Computed values

With DFT-r2SCAN, we obtain for tetragonal Pb$_{2}$AlZr$_{5}$ (I4/mcm, No. 140) a bulk modulus of 107 GPa.